Computed values

When the reaction [C6H5N]H* + Ru(EtCp)2 → [C6H5N]Ru(EtCp)* + EtCpH (Ru(EtCp)2 = bis(ethylcyclopentadienyl)ruthenium) at a full inhibitor layer of aniline (bound by aniline → C6H6N* + H*; 1.7 per nm²) on bare amorphous HfO2 (1.19 nm² cell, gas at 10 Pa) is calculated with transition-state theory on optB88-vdW//r2SCAN+rVV10 (remark: not checked against measurements; crowded by its periodic images; one patch of a glass that a learned potential made; with estimated vibrations), the Arrhenius activation energy of the reaction from the adsorbed state (250 °C) is 3.12 eV and the log10 of the rate constant of the reaction from the adsorbed state in s⁻¹ (250 °C) is -16.2.